Simulation summary

With DFT-r2SCAN, we obtain for an Zr atom inserted into amorphous ZrB2 (relaxation started from the biggest holes in the network, averaged over sites) (remark: a learned potential made the glass) a Bader charge of Zr at the saddle point of the lowest-barrier hop of 1.11 e, a volume enclosed by the zero-flux surfaces around Zr at the lowest-barrier hop's saddle point of 14.8 Å^3, a local moment on the Zr atom at the top of the lowest migration barrier of 0 μ_B and a nearest-neighbor distance of Zr at the saddle point of the lowest-barrier hop of 2.23 Å.
Calculations on the reaction O-AlMeCl* + OH → O-AlCl(OH)* + Me (ligand's substitution by a radical; following O-H* + AlMe2Cl → O-AlMeCl* + CH4; the grafted Al is bonded to one O and one OH of the surface) on SiO2(101) surface (α-cristobalite) bearing 4.9 OH/nm² as single silanols (1.63 nm² surface cell) with transition-state theory on ωB97M-V//r2SCAN+rVV10 with a CCSD(T) cluster correction (remark: not checked against measurements; a barrierless path may exist; the saddle may be that of another motion; the surface has already gained unpaired spins) yield a log10 of the surface reaction rate constant in s⁻¹, starting from the adsorbed state, at 100 °C of 7.4, a log10 of the surface reaction rate constant in s⁻¹, starting from the adsorbed state, at 200 °C of 8.2, a log10 of the surface reaction rate constant in s⁻¹, starting from the adsorbed state, at 300 °C of 8.7 and a log10 of the surface reaction rate constant in s⁻¹, starting from the adsorbed state, at 400 °C of 9.0.
Calculations on the wet-etch step in which F⁻ cleaves the Si-O bond of Si(C6H5)(OH)2-OSiH3, a cluster representing a low-κ film or a silane monolayer, in aqueous solution (microsolvated by 3 extra waters, 1 mol/L etchant, associative route) with PBE0-D3(BJ)/SMD//B3LYP-D4 (remark: this method missed its lab check) yield a relative Gibbs energy of the pre-reactive complex (25 °C, separated reactants as zero) of 5.7 kJ mol⁻¹, a ΔG_TS1 relative to the sum of the isolated reactants (Si–F bond making, T = 25 °C) of 38.2 kJ mol⁻¹, a ΔG(INT) vs. separated reactants (adduct, 25 °C) of 35.5 kJ mol⁻¹, a G_rel(TS2) at 25 °C (Si–O bond rupture, isolated reactants = 0) of 61.3 kJ mol⁻¹ and a relative Gibbs energy of the post-reaction complex (25 °C, separated reactants as zero) of 22.2 kJ mol⁻¹.
With HSE06-D3(BJ)//r2SCAN+rVV10, we obtain for the etch step *Ga + *NH + HF(g) + NH3(g) → *Ga-F + *NH-H + NH3(g) (HF splitting its H-F bond over Ga and NH, with NH3 as the proton's relay) on (NH2 + H)/GaN(10-10) (1 NH2 per top Ga site, 1 H per top N site) (0.99 nm² surface cell) (remark: not checked against measurements) a pre-reaction coadsorption energy of the two molecules (negative values indicate binding) of -1.08 eV.
Calculations on Be-doped Cu Σ5 (310)[001] symmetric tilt grain boundary (fcc) (one impurity atom per 0.81 nm²) with DFT-r2SCAN (remark: only its sign was checked against measurements) yield a Rice-Wang change in cleavage work per impurity atom (negative when embrittling), impurity left in place on cleavage of 0.49 eV and a ΔW_sep (solute at its as-cleaved surface site) of 0.10 J m⁻².
With CCSD(T)//ωB97X-D3(BJ), we obtain for the gas-phase ion-pair formation e⁻ + Ta(vinyl)F4 → Ta(vinyl)F3⁺ + F⁻ + e⁻ (remark: not checked against measurements) a thermodynamic energy threshold E_thr at 0 K of 9.70 eV.
Calculations on gaseous Co(NMe2) (name: (dimethylamido)cobalt) with binary-encounter-Bethe (BEB) theory on G0W0 levels//ωB97X-D3(BJ) (remark: not checked against measurements; a ground state's spin is unsure; spin-contaminated) yield a Maxwellian electron-impact ionization rate coefficient at T_e = 2 eV of 9.4e-16 m³/s, a Maxwellian electron-impact ionization rate coefficient at T_e = 3 eV of 5e-15 m³/s, a Maxwellian electron-impact ionization rate coefficient at T_e = 5 eV of 2.4e-14 m³/s and a Maxwellian electron-impact ionization rate coefficient at T_e = 10 eV of 1.1e-13 m³/s.
With DFT-r2SCAN, we obtain for dissolved V in TaSi2 [P6222] (rich limits set by the pure elements or spontaneous vacancies, ignoring other compounds) (remark: not checked against measurements) an equilibrium interstitial diffusion activation energy Q in the Ta-rich limit, measured from its lowest-energy site of 4.94 eV and an equilibrium interstitial diffusion activation energy Q in the Si-rich limit, measured from its lowest-energy site of 6.32 eV.
Calculations on the CH3CH(CH3)OH* → CH3CH(CH2)OH* + H* step on the (0001) facet of Ru precovered with 1.3 DMPD per nm² (1.59 nm² cell, dmpd: 2,4-dimethylpentadienyl) with optB88-vdW//rev-vdW-DF2 (remark: the same calculation in rev-vdW-DF2 missed its lab check on clean surfaces' barriers) yield an activation energy (E_a) relative to the adsorbed reactant state of 0.82 eV.
With PBEsol on HSE06 geometries, we obtain for Al on Ge's site next to N on O's site in alpha-quartz GeO2 [P3121] (charge 0, spin 1, about C1 symmetry, nucleus: O with 2 Ge at 1.73 to 1.74 Å, 2.68 Å from the atom with the most spin) an isotropic hyperfine interaction with the oxygen-17 nucleus of -8.21 MHz, a ¹⁷O anisotropic HFCC A_aniso (A∥ = A_iso + 2A_aniso) of -2.92 MHz, an eQV_zz/h at the ¹⁷O nucleus of -7.13 MHz and a Voronoi spin population of the atom of 0.039 electrons.
With RPBE on rescaled r2SCAN geometries, we obtain for a freestanding nanowire (growth direction [100], diameter 1.17 nm) of OsAl [Pm-3m, no. 221] (24-atom Al12Os12 repeat unit) (remark: functionals differ widely on its moments) a max. site magnetic moment of 0.22 μ_B, a lowest site magnetic moment (largest moment taken as positive) of -0.21 μ_B and a net magnetic moment per 24-atom cell (sum of atomic moments) of 0.24 μ_B.
With r2SCAN + transition-state theory with a kT/h prefactor, we obtain for an unsaturated bond on a C atom bonded to three Si atoms, close to the interface of Al2O3 on 4H-SiC(0001) (0.9 Å into the 4H-SiC from interface 2, the C face, (000-1), of 4H-SiC against Al2O3, total charge 0, reaction: C-H → bare C + H in a nearby bond) (remark: one path at one site in one model; may include a change elsewhere in the stack; the same calculation in HSE06 missed its lab check) a decadic logarithm of the forward rate constant in 1/s, corrected for zero-point energy, at 125 °C of -24.0, a decadic logarithm of the forward rate constant in 1/s, corrected for zero-point energy, at 400 °C of -8.7, a common logarithm of the zero-point-corrected back-reaction rate in s⁻¹ at 125 °C of 5.9 and a common logarithm of the zero-point-corrected back-reaction rate in s⁻¹ at 400 °C of 9.0.
Calculations on the reaction Al(dmap)Cl2* → Al(dmap)Cl* + Cl* on Al-terminated Ni2Al3(10-11) (dmap: 1-dimethylamino-2-propoxide) with r2SCAN+rVV10//rev-vdW-DF2 (remark: this method puts whole depositions too far uphill) yield a reaction energy at infinite separation of the adsorbed species of -0.35 eV.
With binary-encounter-Bethe (BEB) theory on G0W0 levels//ωB97X-D3(BJ), we obtain for gaseous Te(NH2)(NEt2) (name: amido(diethylamido)tellurium) (remark: not checked against measurements) a total electron ionization cross section at 50 eV of 22.1 Å², a total electron ionization cross section at 70 eV of 22.8 Å², a total electron ionization cross section at 100 eV of 21.8 Å², a total electron ionization cross section at 200 eV of 16.9 Å², a total electron ionization cross section at 500 eV of 9.73 Å² and a total electron ionization cross section at 1000 eV of 5.85 Å².
With ωB97M-V//r2SCAN+rVV10, we obtain for the reaction O-H* + Ti(OiPr)4 → O-Ti(OiPr)3* + iPrOH (first ligand exchange) on hydroxylated monoclinic-phase ZrO2(-111) slab with 2.3 on-top OH, 2.3 bridging OH and 2.3 H2O per nm² (1.33 nm² surface cell) (remark: r2SCAN+rVV10 missed its lab check on barriers) an activation barrier from the adsorbed state of 0.91 eV, a transition-state energy relative to the separated reactants of -1.84 eV and a reverse barrier from the adsorbed products of 0.14 eV.
With DFT-r2SCAN, we obtain for Au substituting for Ga in beta-gallium(III) oxide [C2/m, no. 12] (6-fold O-coordinated Ga site, mean distance 2.00 Å, total magnetic moment 1 μB for q = +1 and 0 μB for q = 0) (remark: the host also self-traps holes; such barriers missed their lab check, and real ones can be far lower) a Marcus barrier height for hole trapping at the defect with charge 0 of 0.03 eV.